Computed values

[rMGGAC] CaMgPH (space group P4/nmm) (remark: doubtful): electron band mass = 0.40 m0
[r2SCAN] Li2LaInO4 (space group I-42m): electron band mass = 0.52 m0
[r2SCAN+D3(BJ)-ATM] AgGaSTe (space group I2_12_12_1): electron band mass = 0.14 m0
[PBEsol] MgZn2WN4 (space group I-42m): electron band mass = 0.60 m0
[r2SCAN] Ti3Pt3Sn2Si (space group P3m1): electron band mass = 0.63 m0
[PBEsol] La2TeSeH2 (space group P-6m2): electron band mass = 0.29 m0
[optB88-vdW] Bi3SbP4S4 (space group P1): electron band mass = 0.23 m0
[mTASK] Sr2CaSnTe4 (space group P2/m): electron band mass = 0.32 m0
[PBEsol] PbB2ZrSO5 (space group P1) (remark: doubtful): electron band mass = 1.45 m0
[AM05] Rb2H2S (space group C2/c): electron band mass = 0.62 m0
[r2SCAN+rVV10] In2ZrBr6 (space group P-3m1): electron band mass = 0.82 m0
[r2SCAN] MgPb3S2Se2 (space group Pmm2): electron band mass = 0.15 m0